Compound & Space group & Theory & Remark & Net magnetic moment [μB per atom] \\
\hline
EuPdAs & P6$_{3}$/mmc & r²SCAN & - & 0.00 \\
NaLiMoO$_{4}$ & I-4 & r²SCAN & - & 0.00 \\
KOH·2H$_{2}$O & P4mm & r²SCAN & - & 0.00 \\
ThMnSbN & P4/nmm & r²SCAN+rVV10 & - & 0.00 \\
AlCr$_{5}$S$_{8}$ & F-43m & r²SCAN & - & 1.21 \\
Fe2Cr3O12 & Pbcn & r²SCAN+U & - & 0.00 \\
HgCr2O4 & Fd-3m & PBE & - & 0.00 \\
Cs$_{2}$MgPdF$_{6}$ & I4/mmm & r²SCAN+rVV10 & - & 0.00 \\
BeF2 & P61 & r²SCAN & - & 0.00 \\
Ba$_{5}$Co$_{2}$O$_{10}$ & I422 & r²SCAN+U & the magnetic order is undecided & 0.59 \\
Ti2Nb3Rh3C & P63/mcm & r²SCAN & - & 0.04 \\
La$_{2}$CBr$_{2}$ & R-3m & r²SCAN & - & 0.00 \\
YNiPd$_{2}$H & P4/mmm & r²SCAN & - & 0.00 \\
AgScP$_{2}$Se$_{6}$ & P-31c & r²SCAN+rVV10 & - & 0.00 \\
NiSnWO6 & P312 & r²SCAN+U & - & 0.00 \\
KCo2ScO4 & P-3m1 & r²SCAN+rVV10 & - & 0.00 \\
Li$_{2}$NdTe$_{2}$ & P-3m1 & r²SCAN+rVV10 & 4f moments left out & 0.00 \\
CdI & P-3m1 & r²SCAN+rVV10 & - & 0.00 \\
RbAlO$_{2}$ & Fd-3m & r²SCAN & - & 0.00 \\
SnTa$_{2}$MoS$_{6}$ & P6$_{3}$22 & r²SCAN+rVV10 & - & 0.00 \\
MoFeCoP & I-42m & PBE & - & 0.53 \\
Ba$_{2}$P$_{7}$Cl & P2$_{1}$/m & r²SCAN+rVV10 & - & 0.00 \\
BeAlThN$_{3}$ & Cmcm & PBE & - & 0.00 \\
double perovskite Ba$_{2}$YSbO$_{6}$ & Fm-3m & PBE & - & 0.00 \\
Sr$_{4}$PtBi$_{2}$ & I-42d & PBE & - & 0.00 \\
EuNi$_{2}$B$_{6}$ & Cmmm & PBE & - & 0.70 \\
YTeI & Pmmn & r²SCAN+D4 & - & 0.00 \\
arsenopyrite-type RuSbS & - & PBE & - & 0.00 \\
LaY3S6 & P21/m & r²SCAN & - & 0.00 \\
NaAu$_{2}$In & Fm-3m & r²SCAN & - & 0.00 \\
Y4Cu3AuO12 & Pm & r²SCAN & - & 0.00 \\
Cu$_{2}$ZnO$_{4}$ & Fd-3m & r²SCAN+rVV10 & - & 0.57 \\